Calculated properties

| Crystal | System | Functional | Remark | Shortest Ru–Ru bond length [Å] | Maximum bond distance r_max(Ru–Ru) [Å] | Bond length between surface Ru and adsorbate Mo [Å] |
|---|---|---|---|---|---|---|
| bare Ru(0001) | surface Ru atom (bonded to 9 Ru, and to Mo of the adsorbate; level with the adsorbate-free surface's top heavy atom) beside the adsorbed product of the step MoO2Cl2 → MoO2Cl* + Cl*, coverage 0.99 per nm² | r2SCAN+rVV10 | the product may have lower forms | 2.60 | 2.82 | 2.48 |